DFT results

ScRbTe₂ in P6₃/mmc, no. 194 | PBEsol | frequency of the lowest Γ-point optical mode (negative values denote imaginary frequencies) 32.74 cm^-1